Crystal & Symmetry & Theory & Remark & ΔE_mix vs. R-3 HfSn2Se6 and R-3 HfZr2Se6 [meV/atom] \\
\hline
SnZrHfSe6 & R3 & revTPSS & doubtful: it includes the strain energy of another functional's geometry & 23.10 \\